LDA gives Br4 K1 O1 Os1 (C2/m, #12) (remark: doubtful: the average over energy may be far from the value at the Fermi level itself, and can even change the other way) a density of states within about 0.2 eV of the Fermi energy of 0.946 states/eV per atom. LDA predicts that antifluorite magnesium germanide (Fm$\bar{3}$m, #225) has an aggregate compressional wave velocity V$_P$ of 6.013 km s⁻¹, a transverse wave speed c$_T$ in a polycrystalline solid of 3.746 km s⁻¹ and a Debye temperature from elastic constants of 447.0 K. In the lab, it shows a Debye temperature of 492 K (single crystal, from elastic constants). GGA-PBEsol predicts that Br2 Fe2 O4 Sr3 (I4/mmm, #139) (constrained to the Sr$_3$Fe$_2$O$_4$Cl$_2$ lattice) has a magnetic moment per atom of 0.59 μ_B/atom. LDA gives C16H28N2S2Zn (C2) a hole effective mass (harmonic mean over directions) of 1.870 m_0. HSE gives F1 H1 I2 K1 V1 (Pmmm, #47) a magnetic moment per atom of 0.33 μ_B/atom. HSE gives Mo1 Ti1 V4 (Cmmm, #65) a bulk modulus B of 195 GPa. SevenNet-0 (machine-learned potential) predicts that Co3 Fe2 Pt4 (C2/m, #12) has a mean atomic volume of 13.4 Å³ per atom. GGA-PBEsol predicts that Li2 Rb1 Se1 Te1 Tl1 (Pm, #6) (biaxial ε$_∥$ = +3%, (001) plane) has a maximum distance from Te to its first-shell neighbors of 2.894 Å and a lattice strain perpendicular to the (001) planes of -1.276 %. LDA predicts that Ag1 Cu2 In1 Pd2 (P$\bar{6}$m2, #187) (4 GPa) has a calculated band-gap energy of 0.00 eV. WC predicts that c-titanium disulfide (uniaxially strained by -2.4% along [001], zero transverse strain) has a ΔE vs. the undeformed cell of 2.905 meV atom⁻¹ and a uniaxial stress (tension positive) of -2.182 GPa. r²SCAN gives Pb1 Se3 Zr1 (Amm2, #38) a D$_{calc}$ of 5.949 g cm⁻³, an average nearest-neighbor distance of 2.634 Å, a unit-cell edge length a of 5.254 Å, a length of lattice vector b of 7.367 Å, a lattice parameter c of 7.721 Å and a mean distance d$_{avg}$ of the 6 nearest atoms from the Zr site of 2.665 Å. SevenNet-0 (machine-learned potential) gives C6 Cr1 Si4 W1 (P3m1, #156) a Hill shear modulus of 73.22 GPa, a Hill-averaged Young's modulus of 196.5 GPa, a C$_{11}$ of 294.5 GPa, a C$_{12}$ of 137.3 GPa, a C$_{13}$ of 158.1 GPa and a C$_{33}$ of 391.8 GPa.